First-principles data

At the PBEsol level, the band of the rock of CH3 bonded to Si (mixed with the antisymmetric Si-C stretch of CH3 bonded to Si; the 2nd highest in wavenumber of 3 such; 2 modes per cell) at the reacting site before the step O-SiMe3* + [AlMe2(OiPr)]2 → O-Al2Me3(OiPr)2* + SiMe4 (earlier: SiMe3(NMe2) binds at O-H and loses NMe2 as HNMe2) on hydroxylated (101) face of α-cristobalite SiO2 with 4.9 OH nm⁻² present as single silanols (slab model with a cell area of 1.6 nm²) (remark: such values missed their lab check in r2SCAN+rVV10) shows an intensity-weighted centroid of the harmonic frequencies of 740 1/cm.